DFT results

SCAN predicts that RbZn₂BO₃Cl₂ in R32, no. 155 has a volume of 21.5 Å³/atom.